First-principles data

When the aqueous equilibrium [Sr(OH)(H2O)7]⁺ ⇌ [Sr(OH)2(H2O)6] + H⁺ is calculated with ωB97M-V/SMD//B3LYP-D4 with 12 explicit outer waters (remark: this method missed its lab check; the method's mean absolute error on like measurements is 1.6 log units), the pK_a at 25 °C is 13.1 and the ΔrG° at 25 °C is 74.6 kJ/mol. We ran ωB97M-V/SMD//B3LYP-D4 with no outer waters and a literature proton hydration energy on the aqueous equilibrium [Co(OH)2(H2O)4]⁺ ⇌ [Co(OH)3(H2O)3] + H⁺ (remark: this method missed its lab check; the method's mean absolute error on like measurements is 4.1 log units) and found that its pK_a at 25 °C is 4.9 and its ΔrG° at 25 °C is 27.8 kJ/mol. When the reaction of [Ge(OH)4] with H2O in water to give [Ge(OH)5]⁻ and H⁺ is calculated with LC-ωPBE-D3(BJ)/SMD//B3LYP-D4 with no outer waters and a literature proton hydration energy (remark: the same calculation in ωB97M-V/SMD missed its lab check; the method's mean absolute error on like measurements is 4.1 log units), the pK_a at 25 °C is 13.8. We ran ωB97M-V/SMD//B3LYP-D4 with 12 explicit outer waters plus a DLPNO-CCSD(T) correction found without them on the aqueous equilibrium [Ge(HO2)(OH)3(H2O)] ⇌ [Ge(HO2)(OH)4]⁻ + H⁺ (ligand, in any protonation state: peroxide) (remark: the same calculation in ωB97M-V/SMD missed its lab check; the method's mean absolute error on like measurements is 1.9 log units) and found that its pK_a at 25 °C is 5.9. When the dissociation equilibrium [Mn(HO2)(H2O)5]²⁺ ⇄ H⁺ + [Mn(O2)(H2O)4]⁺ + H2O in aqueous medium (ligand, in any protonation state: peroxide) is calculated with r2SCAN-D4/SMD//B3LYP-D4 with 12 explicit outer waters (remark: the same calculation in ωB97M-V/SMD missed its lab check; the method's mean absolute error on like measurements is 2.6 log units; spin-contaminated), the pK_a at 25 °C is 2.3. When the ionization equilibrium [MoO3(C2H4NO2)(H2O)]⁻ ⇌ H⁺ + [MoO3(C2H4NO2)(OH)]²⁻ in water (ligand, in any protonation state: glycinate) is calculated with r2SCAN-D4/SMD//B3LYP-D4 with no outer waters and a literature proton hydration energy (remark: the same calculation in ωB97M-V/SMD missed its lab check; the method's mean absolute error on like measurements is 4.0 log units), the pK_a at 25 °C is 11.8. When the acid dissociation [CrCl(H2O)5]²⁺ ⇌ [CrCl(OH)(H2O)4]⁺ + H⁺ in water is calculated with PBE0-D3(BJ)/SMD//B3LYP-D4 with no outer waters and a literature proton hydration energy (remark: the same calculation in ωB97M-V/SMD missed its lab check; the method's mean absolute error on like measurements is 4.1 log units), the pK_a at 25 °C is -0.5. When aqueous-phase dissociation according to [VO2(H2O)4]⁺ ⇄ H⁺ + [VO(OH)3] + 2 H2O is calculated with PBE0-D3(BJ)/SMD//B3LYP-D4 with no outer waters and a literature proton hydration energy (remark: the same calculation in ωB97M-V/SMD missed its lab check; the method's mean absolute error on like measurements is 4.1 log units), the pK_a at 25 °C is -10.5. We ran LC-ωPBE-D3(BJ)/SMD//B3LYP-D4 with no outer waters and a literature proton hydration energy on the acid dissociation [Ti(OH)(H2O)5]²⁺ ⇌ [Ti(OH)2(H2O)4]⁺ + H⁺ in water (remark: the same calculation in ωB97M-V/SMD missed its lab check; the method's mean absolute error on like measurements is 4.1 log units) and found that its pK_a at 25 °C is 5.2. We ran LC-ωPBE-D3(BJ)/SMD//B3LYP-D4 with no outer waters and a literature proton hydration energy on the deprotonation of C10H9N2⁺ to C10H8N2 and H⁺ in aqueous solution (ligand, in any protonation state: 2,2′-bipyridine) (remark: the same calculation in ωB97M-V/SMD missed its lab check; the method's mean absolute error on like measurements is 3.8 log units) and found that its pK_a at 25 °C is 8.1. When the aqueous equilibrium [AsO3(OH)]²⁻ ⇌ [AsO4]³⁻ + H⁺ is calculated with r2SCAN-D4/SMD//B3LYP-D4 with 12 explicit outer waters (remark: the same calculation in ωB97M-V/SMD missed its lab check; the method's mean absolute error on like measurements is 2.6 log units), the pK_a at 25 °C is 11.1. When the aqueous deprotonation reaction [Fe(C2O4)(H2O)4]⁺ → [Fe(C2O4)(OH)(H2O)3] + H⁺ (ligand, in any protonation state: oxalate) is calculated with PBE0-D3(BJ)/SMD//B3LYP-D4 with no outer waters and a literature proton hydration energy (remark: the same calculation in ωB97M-V/SMD missed its lab check; the method's mean absolute error on like measurements is 4.1 log units), the pK_a at 25 °C is 0.6.